Computed values

BH2OC(CF3)(CHC(CF3)(O))/Ru(0001)
functional: optB88-vdW//rev-vdW-DF2
remark: the same calculation in rev-vdW-DF2 missed its lab check
adsorbate binding energy (negative = attractive): -3.05 eV
ΔE_form against gas-phase BH3, H2O, CH4, HF and H2: 4.93 eV

vacuum-separated ZrO2 (101) slab containing 2 cation planes and constructed from the tetragonal structure (space group P42/nmc), pristine surface, indexed using lattice parameters 3.6, 3.6 and 5.2 Å
functional: HSE06 on r2SCAN+rVV10 geometries
remark: not checked against measurements
specific surface energy (mean of both faces): 1.1 J m⁻²
excess energy over the monoclinic bulk crystal (space group P21/c): 879.7 meV per cation
energy of the parent bulk crystal relative to the bulk monoclinic (P21/c) phase: 95.3 meV per cation
unsigned vacuum potential jump ΔV_vac between opposite faces: 0.00 eV

wurtzite ZnO, vacancy–vacancy complex (v_O–v_Zn), charge +1, spin 1/2, about C1 symmetry, nucleus: O with 3 Zn at 1.88 to 1.90 Å, 3.48 Å from the atom with the most spin
functional: DFT-HSE06
¹⁷O A-tensor eigenvalue of smallest magnitude: 0.12 MHz
intermediate-magnitude principal value of the ¹⁷O hyperfine tensor: 0.14 MHz
¹⁷O principal hyperfine coupling constant (largest in magnitude): -9.70 MHz
core correction A1c to the ¹⁷O Fermi-contact hyperfine coupling: 2.70 MHz

amorphous InGaZnO4 (a-InGaZnO4), O atom (bonded to 2 In, 1 Ga and 1 Zn; 3.11 Å from the defect) at an O vacancy holding two H (charge +2; as one H on metal and a hydroxyl; the missing O was bonded to 2 In, 1 Ga and 1 Zn; nearest metals Ga at 2.0 Å, In at 2.2 Å, Zn at 2.5 Å, In at 2.5 Å and Zn at 3.2 Å)
functional: LAK on r2SCAN geometries
remark: such values missed their lab check; a learned potential made the glass
electric quadrupole coupling constant C_Q of the O-17 nucleus: -1.52 MHz

Cu replacing Al at the Σ9 (221) symmetric tilt boundary about [1-10] in CsCl-type NiAl, solute on the Al site 2.3 Å away from the interface plane, boundary area of 0.74 nm² per solute atom
functional: DFT-r2SCAN
remark: not checked against measurements
bulk-to-segregation-site energy difference for the solute, substitutional in bulk NiAl as reference (negative = exothermic segregation): -0.12 eV

gas-phase fragmentation reaction [SeCl(NCO)]⁺ → [NCO]⁺ + SeCl
functional: ωB97M-V//ωB97X-D3(BJ)
remark: not checked against measurements
ΔE of dissociation at 0 K: 5.11 eV

(110) CuCl, reaction Cu(CH3COO)* → Cu vacancy + Cu(CH3COO)(g) at a top Cu atom (originally bonded to 3 Cl), lateral cell area of 1.60 nm²
functional: rev-vdW-DF2//r2SCAN+rVV10
remark: not checked against measurements; the whole slab distorted, so it may not be the real surface
energy required for desorption of the etch product: 2.90 eV

corundum (Al2O3), N–N complex (N_O–N_O), charge +2, spin 1, about C1 symmetry, nucleus: Al with 5 O at 1.84 to 1.97 Å and 1 N at 2.05 Å, 2.05 Å from the atom with the most spin
functional: PBEsol on HSE06 geometries
remark: the isotropic part lacks core polarization
²⁷Al Fermi contact coupling A_iso: 24.3 MHz
axial part b of the aluminum-27 hyperfine interaction (A∥ = A_iso + 2b): 3.76 MHz

wurtzite CdSe [P63mc], Sn on Se's site
functional: r2SCAN+rVV10
shortest Sn–Se bond length, q = +4: 2.82 Å
off-center displacement of Sn (charge state +4): 1.70 Å
shortest Sn–Se bond length, q = +2: 2.76 Å
off-center displacement of Sn (charge state +2): 2.10 Å

the gas-phase ligand exchange MoBr4 + Al(CH3)2Cl → MoBr3Cl + Al(CH3)2Br
functional: ωB97M-V//ωB97X-D3(BJ)
remark: not checked against measurements
298 K reaction enthalpy: 7.1 kJ mol⁻¹
ΔG of reaction at 100 °C and 1 bar: 1.7 kJ mol⁻¹
ΔG of reaction at 200 °C and 1 bar: 0.1 kJ mol⁻¹
ΔG of reaction at 300 °C and 1 bar: -1.5 kJ mol⁻¹
ΔG of reaction at 400 °C and 1 bar: -3.2 kJ mol⁻¹

free-standing 1T-PtS2 monolayer with an S interstitial inside the layer
functional: rev-vdW-DF2
remark: depends on the cell's size; the same atoms are lower as another defect; not checked against measurements
neutral-defect formation energy with μ_S from α-S: 3.15 eV
formation energy of the neutral defect under Pt-rich conditions: 3.65 eV
formation energy of the neutral defect under S-rich conditions: 3.15 eV

F on O's site in amorphous In-Ga-Zn oxide (In:Ga:Zn = 5:1:6), at an O site originally bonded to Zn at 1.90 Å, Zn at 1.93 Å, In at 2.09 Å
functional: HISS
remark: a learned potential made the glass; not checked against measurements; one site in one model; the ion has left its site, so it's more like an interstitial near a neutral vacancy; includes a lasting rearrangement of the glass
(+1/-1) defect level below the bottom of the conduction band: -0.74 eV